First-principles data

- LiLu2AgO4 in P-3m1: r²SCAN+rVV10 V/N 13 Å³ per atom